Calculated properties

With PW91, we obtain for a sheet of MoSe2 an electron affinity of 3.94 eV. With HSEsol, we obtain for the (100) surface of LiCuO2 (C2/m) (7.5 Å film) (remark: doubtful: the step to a band edge, which was taken from another method's bands, may not hold here) an ionization potential of 7.61 eV.